Crystal  Space group  Theory  Volume [Å³/atom]
rhombohedral LiO3Ru  No. 161  r²SCAN  9.6
trigonal AlAsGe2Si2  No. 156  r2SCAN+rVV10  21.7